First-principles data

HfO2:La (12.5 cat%) in the monoclinic P21/c phase with compensating V_O on 3.12% of sites, coherent with the (001) plane of the polar phase at +2% biaxial strain, in its own most stable orientation, one SQS supercell (Hf28La4O62)
functional: r2SCAN+rVV10
mean La charge state from Bader partitioning, positive for electron loss: 2.14 e
mean Hf charge state from Bader partitioning, positive for electron loss: 2.71 e
mean O charge state from Bader partitioning, positive for electron loss: -1.36 e